Relaxed structures from a DFT study of these cases:
- (1-ethyl-1,4-cyclohexadiene)(ethylbenzene)ruthenium adsorbed on amorphous Al2O3 with 7.2 F per nm²
- the reaction Ru(PhEt)(Et-chd) → Ru(PhEt)* + Et-chd (Ru(PhEt)(Et-chd) = (1-ethyl-1,4-cyclohexadiene)(ethylbenzene)ruthenium) on amorphous Al2O3 with 7.2 F per nm²

They can include metastable forms and reference structures, such as a clean host or a free molecule. Learned potentials proposed many of the starting structures, and made any amorphous part.

A slab (Al36F8H6O53), relaxed in r2SCAN+rVV10 with the first 52 atoms held:
103
Lattice="10.3634 0 0 -0.0736 10.699 0 0 0 35" pbc="T T F"
H 0.559 4.656 6
H 9.607 0.713 6.198
H 5.632 10.403 6.731
O 0.467 5.129 6.828
O 9.748 10.666 6.761
H 9.216 6.821 7.071
O 5.081 10.394 7.52
H 5.85 3.325 7.611
H 1.074 0.032 7.696
O 8.667 6.339 7.703
O 9.895 2.857 7.856
O 7.309 9.059 7.923
O 7.394 1.112 8.008
O 5.21 2.731 8.013
O 2.407 3.369 8.13
Al 9.449 4.684 8.081
Al 1.776 5.05 8.104
O 2.843 6.349 8.106
Al 8.641 10.293 8.097
O 1.708 0.529 8.281
Al 1.059 2.227 8.485
Al 5.694 1.061 8.626
O 7.882 4.029 8.639
O 9.609 8.793 8.656
Al 8.473 2.212 8.85
Al 5.698 9.097 8.78
Al 8.071 7.672 8.858
O 3.776 9.044 9.201
Al 3.864 3.176 9.336
O 0.419 4.942 9.326
O 9.387 0.712 9.424
Al 3.141 7.388 9.432
O 4.031 1.361 9.509
O 6.329 7.542 9.528
Al 2.936 10.63 9.5
O 5.972 10.427 9.972
Al 6.879 4.149 10.114
O 0.801 2.328 10.245
O 5.134 4.168 10.174
Al 10.305 8.272 10.16
O 1.593 7.613 10.329
O 9.011 7.104 10.36
O 7.605 2.534 10.503
O 2.728 4.054 10.619
Al 0.226 0.58 10.739
O 4.096 6.629 10.674
Al 0.954 4.024 10.782
O 1.936 10.629 10.955
O 7.274 5.504 11.122
Al 5.875 6.843 11.183
O 9.971 9.604 11.252
Al 4.009 4.947 11.604
Al 8.883 5.942 11.69
Al 5.892 10.093 11.684
O 10.068 4.609 11.882
Al 8.131 1.837 12.043
Al 1.979 7.24 12.043
O 9.813 1.27 12.224
O 6.34 8.376 12.21
O 7.021 0.553 12.472
O 2.472 5.63 12.526
O 5.211 5.704 12.651
O 0.298 7.43 12.66
Al 2.605 10.425 12.691
O 4.462 10.55 12.662
Al 10.067 9.137 12.905
O 2.76 8.525 12.98
O 8.051 3.245 13.101
O 2.313 1.423 13.338
O 5.242 2.488 13.313
O 8.614 5.897 13.507
O 0.896 10.18 13.583
Al 0.46 1.202 13.746
Al 9.571 4.26 13.692
F 0.459 3.014 13.887
O 8.832 8.494 13.947
Al 5.755 0.689 13.951
Al 7.042 8.49 13.963
Al 3.633 2.332 14.052
Al 6.657 3.154 14.219
Al 2.253 5.226 14.265
Al 5.1 5.924 14.39
Al 9.965 6.968 14.374
O 3.261 3.905 14.549
O 0.54 5.433 14.477
Al 2.744 8.147 14.726
O 6.596 9.993 14.691
O 6.47 7.036 14.78
O 3.447 6.528 14.861
O 9.532 1.195 15.025
O 6.179 4.644 15.026
F 4.284 1.045 15.07
O 6.841 1.669 15.087
Al 7.679 5.642 15.119
F 1.04 7.877 15.166
O 8.701 4.082 15.363
F 3.397 9.346 15.62
Al 7.946 0.393 15.669
F 8.927 6.681 15.861
Al 9.417 2.637 16.137
F 8.342 9.853 16.673
F 0.53 3.005 16.778
F 8.323 1.769 17.131

A slab (Al36C8F8H16O53Ru), relaxed in r2SCAN+rVV10 with the first 52 atoms held:
122
Lattice="10.3634 0 0 -0.0736 10.699 0 0 0 35" pbc="T T F"
H 0.559 4.656 6
H 9.607 0.713 6.199
H 5.632 10.403 6.731
O 0.467 5.129 6.829
O 9.748 10.666 6.761
H 9.216 6.821 7.071
O 5.081 10.394 7.52
H 5.85 3.325 7.611
H 1.074 0.032 7.696
O 8.667 6.339 7.703
O 9.895 2.857 7.856
O 7.309 9.059 7.923
O 7.394 1.112 8.008
O 5.21 2.731 8.013
O 2.407 3.369 8.13
Al 9.449 4.684 8.081
Al 1.776 5.05 8.104
O 2.843 6.349 8.106
Al 8.641 10.293 8.097
O 1.708 0.529 8.281
Al 1.059 2.227 8.485
Al 5.694 1.061 8.626
O 7.882 4.029 8.639
O 9.609 8.793 8.656
Al 8.473 2.212 8.85
Al 5.698 9.097 8.78
Al 8.071 7.672 8.858
O 3.776 9.044 9.201
Al 3.864 3.176 9.336
O 0.419 4.942 9.326
O 9.387 0.712 9.424
Al 3.141 7.388 9.432
O 4.031 1.361 9.509
O 6.329 7.542 9.528
Al 2.936 10.63 9.5
O 5.972 10.427 9.972
Al 6.879 4.149 10.114
O 0.801 2.328 10.245
O 5.134 4.168 10.174
Al 10.305 8.272 10.16
O 1.593 7.613 10.329
O 9.011 7.104 10.36
O 7.605 2.534 10.503
O 2.728 4.054 10.619
Al 0.226 0.58 10.739
O 4.096 6.629 10.674
Al 0.954 4.024 10.781
O 1.936 10.629 10.955
O 7.274 5.504 11.122
Al 5.875 6.843 11.183
O 9.971 9.604 11.252
Al 4.009 4.947 11.604
Al 8.884 5.939 11.691
Al 5.895 10.086 11.677
O 10.061 4.597 11.883
Al 8.146 1.819 12.026
Al 1.988 7.227 12.04
O 9.823 1.261 12.228
O 6.34 8.374 12.201
O 7.019 0.552 12.468
O 2.432 5.586 12.494
O 5.161 5.724 12.709
O 0.297 7.424 12.658
Al 2.605 10.443 12.664
O 4.465 10.547 12.653
O 2.716 8.583 12.922
Al 10.069 9.132 12.902
O 8.077 3.216 13.092
O 2.307 1.427 13.346
O 5.198 2.473 13.303
O 8.605 5.889 13.506
O 0.89 10.179 13.6
Al 9.576 4.261 13.697
Al 0.454 1.196 13.755
Al 5.735 0.658 13.939
F 0.452 3.001 13.924
Al 7.032 8.464 13.948
O 8.816 8.499 13.924
Al 3.62 2.317 14.093
Al 6.655 3.099 14.142
Al 2.235 5.275 14.258
Al 9.938 6.968 14.36
O 0.525 5.44 14.476
Al 5.023 5.992 14.517
O 3.169 3.879 14.628
O 3.275 6.674 14.725
Al 2.583 8.264 14.679
O 6.58 9.966 14.682
O 6.487 7.031 14.803
O 6.257 4.586 14.921
O 9.523 1.168 15.039
F 4.275 0.998 15.065
O 6.837 1.642 15.055
Al 7.681 5.636 15.136
F 0.906 7.951 15.179
O 8.743 4.088 15.378
Al 7.927 0.361 15.64
F 3.224 9.42 15.643
F 8.935 6.695 15.855
Al 9.395 2.621 16.131
Ru 4.592 4.343 16.334
F 8.277 9.864 16.717
F 0.481 2.951 16.863
F 8.288 1.779 17.135
H 6.643 6.889 17.544
H 7.642 5.416 17.607
H 2.475 2.762 17.752
H 2.165 5.2 17.793
C 3.349 3.382 17.907
C 3.166 4.802 17.908
C 4.281 5.666 18.029
H 4.154 6.743 18.043
H 4.742 1.724 18.137
C 4.615 2.798 18.102
H 6.727 3.246 18.065
C 5.727 3.666 18.075
C 5.588 5.096 18.061
C 6.816 5.96 18.096
C 7.268 6.292 19.519
H 8.158 6.922 19.505
H 6.478 6.829 20.047
H 7.491 5.383 20.079

A slab (Al36C16F8H28O53Ru), relaxed in r2SCAN+rVV10 with the first 52 atoms held:
142
Lattice="10.3634 0 0 -0.0736 10.699 0 0 0 35" pbc="T T F"
H 0.559 4.656 6
H 9.607 0.713 6.199
H 5.632 10.403 6.731
O 0.467 5.129 6.829
O 9.748 10.666 6.761
H 9.216 6.821 7.071
O 5.081 10.394 7.52
H 5.85 3.325 7.611
H 1.074 0.032 7.696
O 8.667 6.339 7.703
O 9.895 2.857 7.856
O 7.309 9.059 7.923
O 7.394 1.112 8.008
O 5.21 2.731 8.013
O 2.407 3.369 8.13
Al 9.449 4.684 8.081
Al 1.776 5.05 8.104
O 2.843 6.349 8.106
Al 8.641 10.293 8.097
O 1.708 0.529 8.281
Al 1.059 2.227 8.485
Al 5.694 1.061 8.626
O 7.882 4.029 8.639
O 9.609 8.793 8.656
Al 8.473 2.212 8.85
Al 5.698 9.097 8.78
Al 8.071 7.672 8.858
O 3.776 9.044 9.201
Al 3.864 3.176 9.336
O 0.419 4.942 9.326
O 9.387 0.712 9.424
Al 3.141 7.388 9.432
O 4.031 1.361 9.509
O 6.329 7.542 9.528
Al 2.936 10.63 9.5
O 5.972 10.427 9.972
Al 6.879 4.149 10.114
O 0.801 2.328 10.245
O 5.134 4.168 10.174
Al 10.305 8.272 10.16
O 1.593 7.613 10.329
O 9.011 7.104 10.36
O 7.605 2.534 10.503
O 2.728 4.054 10.619
Al 0.226 0.58 10.739
O 4.096 6.629 10.674
Al 0.954 4.024 10.781
O 1.936 10.629 10.955
O 7.274 5.504 11.122
Al 5.875 6.843 11.183
O 9.971 9.604 11.252
Al 4.009 4.947 11.604
Al 8.882 5.945 11.697
Al 5.891 10.097 11.687
O 10.066 4.606 11.883
Al 8.135 1.835 12.044
Al 1.973 7.219 12.028
O 9.817 1.266 12.234
O 6.345 8.383 12.217
O 7.024 0.551 12.482
O 2.475 5.617 12.532
O 5.212 5.711 12.647
O 0.288 7.416 12.637
Al 2.609 10.423 12.694
O 4.472 10.547 12.686
O 2.759 8.515 12.932
Al 10.077 9.132 12.9
O 8.054 3.239 13.102
O 5.248 2.487 13.328
O 2.318 1.417 13.355
O 8.606 5.893 13.516
O 0.901 10.174 13.587
Al 9.56 4.261 13.694
Al 0.46 1.197 13.765
F 0.448 3.009 13.912
O 8.845 8.494 13.942
Al 5.78 0.692 13.967
Al 7.061 8.498 13.964
Al 3.639 2.325 14.07
Al 6.665 3.164 14.225
Al 2.254 5.214 14.274
Al 9.964 6.955 14.349
Al 5.119 5.943 14.384
O 0.541 5.424 14.471
O 3.241 3.885 14.584
Al 2.749 8.135 14.668
O 6.651 10.002 14.728
O 6.482 7.052 14.788
O 3.458 6.528 14.852
O 6.174 4.653 15.016
F 4.31 1.056 15.098
O 9.538 1.205 15.063
O 6.854 1.683 15.108
F 1.056 7.866 15.104
Al 7.675 5.65 15.186
O 8.684 4.087 15.368
F 3.407 9.398 15.464
Al 7.936 0.403 15.746
F 8.968 6.707 15.848
Al 9.409 2.66 16.149
H 1.092 0.063 16.597
H 5.055 8.834 16.731
F 8.528 9.862 16.708
F 0.446 3.138 16.88
F 8.327 1.766 17.154
H 5.105 6.623 17.184
H 0.929 8.618 17.195
H 5.511 0.499 17.33
H 2.005 1.413 17.288
C 1.715 0.373 17.443
H 2.54 10.457 17.433
H 7.633 5.943 17.48
C 5.654 9.066 17.599
H 6.42 4.617 17.701
H 0.474 6.28 17.949
C 5.899 10.412 17.922
C 6.779 5.578 18.074
C 5.669 6.625 18.123
C 0.576 8.43 18.199
C 6.123 8.035 18.397
Ru 8.862 8.718 18.673
C 0.971 0.222 18.763
H 0.103 0.892 18.794
C 0.589 7.014 18.752
H 4.951 6.324 18.896
C 6.734 0.027 19.034
H 7.215 5.41 19.059
C 0.471 9.51 19.108
H 6.909 1.063 19.299
H 1.51 6.753 19.304
H 1.629 0.567 19.571
C 9.715 7.062 19.619
C 6.9 8.333 19.551
H 9.129 6.16 19.777
C 7.218 9.707 19.836
H 6.989 7.584 20.332
C 9.619 8.142 20.535
C 0.375 9.147 20.574
H 7.607 9.972 20.812
H 1.327 8.777 20.999
H 0.08 10.024 21.156
H 8.935 8.076 21.378
